Calculated properties

Q: What does DFT-r2SCAN give for monoclinic RhNa₂O₃ in #12?
A: The enthalpy of formation is -1.4 eV per atom.

Q: What does DFT-r2SCAN give for tetragonal Ga₇AuLa₂ in #99?
A: The enthalpy of formation is -0.7 eV per atom.

Task: estimate the r2SCAN+rVV10 result for triclinic C₂₂H₃₀Cl₄N₈Pd in #2.
Answer: enthalpy of formation -0.1 eV per atom

Task: estimate the r2SCAN+rVV10 result for orthorhombic C₆H₄Cl₂N₂Ni in #62.
Answer: enthalpy of formation -0.2 eV per atom

Task: estimate the DFT-r2SCAN result for rhombohedral SnScO₂ in #166.
Answer: enthalpy of formation -2.6 eV per atom

Task: estimate the DFT-r2SCAN result for cubic IrRuSc₂ in #225.
Answer: enthalpy of formation -0.9 eV per atom

Task: estimate the DFT-r2SCAN result for orthorhombic Ce₄LiGe₄ in #62.
Answer: enthalpy of formation -0.8 eV per atom

Task: estimate the DFT-r2SCAN result for Sr2Co2P2N in C2/m.
Answer: enthalpy of formation -0.8 eV per atom

Q: What does r2SCAN+rVV10 give for BaPdBi2 in Cmcm?
A: The enthalpy of formation is -0.8 eV per atom.

Q: What does DFT-r2SCAN give for tetragonal Au₂NaO₄ in #88?
A: The enthalpy of formation is -0.5 eV per atom.

Q: What does DFT-r2SCAN give for monoclinic Y₄SiTeS₂ in #10?
A: The enthalpy of formation is -1.8 eV per atom.

Task: estimate the DFT-r2SCAN result for tetragonal Ni₄CaP₃ in #123.
Answer: enthalpy of formation -0.8 eV per atom